crystal	space group	case	functional	remark	result
Ge4Li4LuPt4Y3	P-43m	-	PBEsol	-	V/N 17 Å³/atom
Ni6CuAgSnPb11	Pm	-	r2SCAN	-	formation energy from the elements 0.1 eV/atom
AsBiCoO5	P-1	Li_i (q = 0) center, calculated in a cell of 32 atoms	B1WC	doubtful	calculated widest gap in the density of states around E_F 1.070 eV
Ir2Lu5	C2/c	(0 0 1) slab, 10.4 Å thick	HSE06	-	electronic density of states near the Fermi level (within about 0.2 eV) 0.683 states/eV per atom
BiSb5Se6Te3	Cm	-	LDA	-	effective mass of electrons 0.12 m_0
AsCuMg	P6_3mc	-	PBEsol	-	bulk modulus B 87 GPa
GeO6Sn2Zn	R3	In_Ge center, 1 of 4 replaced	r2SCAN	-	calculated widest gap in the density of states around E_F 1.040 eV; calculated energy gap between occupied and unoccupied states 0.000 eV
Au6MgZr	C2/m	Va_Au (q = 0) center (next to 8 Au, 2 Mg and 2 Zr), 32-atom simulation cell, with respect to the elemental phases	HSE06	doubtful: it includes the strain energy of another functional's geometry	formation energy 1.3 eV
Al3FeZr2	R-3m	Ta_Zr center, 1 of 8 replaced	SevenNet-l3i5 (machine-learned potential)	-	substitutional energy 0.5 eV
CsScHgF6	P312	O substituting for F, 16.7% O	mTASK	-	total spin moment m_s of the cell 1 Bohr magnetons; largest local spin magnetic moment μ_spin 0.847 Bohr magnetons
Ag8As6Ba4BiSn	I-42m	-	optPBE-vdW	doubtful	electronic density of states near the Fermi level (within about 0.4 eV) 0.327 states/eV per atom
HfZr3S6	C2/m	-	SevenNet-l3i5 (machine-learned potential)	-	Hill-averaged shear modulus G_H 35.06 GPa; isotropic Young's modulus in the Voigt–Reuss–Hill (VRH) scheme 90.57 GPa; Poisson's ratio (Hill) 0.292; longitudinal wave velocity of the polycrystalline aggregate 4.768 km s⁻¹; polycrystalline shear wave velocity 2.586 km s⁻¹; θ_D from elastic constants 314.3 K